rhombohedral CaI₂ (calcium diiodide) (space group R-3m), 2D sheet, 2-layer slab | HSE06+D3 | theoretical band gap: 4.97 eV; vs experiment: bulk CaI2 (P-3m1): band gap = 6.0 eV
hexagonal BaMg₆Ag₄ (space group P-6m2) | vdW-DF3-opt1 | DOS within ~0.4 eV of E_F: 0.541 states/eV per atom
cubic Ti₃V₅Cr₁₆ (space group P-43m) | r²SCAN (remark: doubtful: the reference from which the result counts may be unsound) | formation enthalpy: 0.16 eV per atom
tetragonal CaAgTeF (space group P4/nmm) | PET-MAD-S 1.6+D3(BJ) (machine-learned potential) | cell volume per atom: 20.5 Å³ per atom